Crystal & Symmetry & System & Theory & Remark & Defect formation energy at mid-gap [eV] \\
\hline
Cu₂S₃SiTeZn & Cm, No. 8 & V(S), 2a site, fractional coordinates 0.86, 0, 0.71, growth limit where the defect forms most readily & r2SCAN with HSE06 band edges & further charges may be stable & 1.53 \\
Ga₂P₄Sr₃ & C2/c, No. 15 & Gaᵢ, Δμ at the growth limit of lowest defect ΔH_f & r2SCAN with HSE06 band edges & further charges may be stable & 2.01 \\
Mg₃MoN₄ & Pmn2₁, No. 31 & Hᵢ, Δμ at the growth limit of lowest defect ΔH_f & r2SCAN with HSE06 band edges & - & 1.29 \\
In₃Sc₂Se₆Y & C2/m, No. 12 & N(Se), 8j position, fractional coordinates 0.24, 0.17, 0.21, at the defect's most favourable allowed chemical potentials & r2SCAN+rVV10 with HSE06 band edges & - & 0.64 \\
MgSn2O3 & Pnma & Cl on O's site, site 4c at 0.04 0.25 0.27, in the growth that favours it most & r2SCAN with HSE06 band edges & further charges may be stable & 1.28 \\
PtP2O6 & Pmna & Cl on O's site, site 8i at 0.11 0.26 0.83, in the growth that favours it most & r2SCAN with HSE06 band edges & - & 3.57 \\
CaCuSb & P6₃/mmc, No. 194 & Caᵢ, Δμ at the growth limit of lowest defect ΔH_f & r2SCAN with HSE06 band edges & - & 4.40 \\
Ga₄MgO₇ & C2/c, No. 15 & V(O), Wyckoff position 4e (0, 0.45, 0.25), at the chemical potential limit most favorable to the defect & r2SCAN with HSE06 band edges & further charges may be stable & 0.10 \\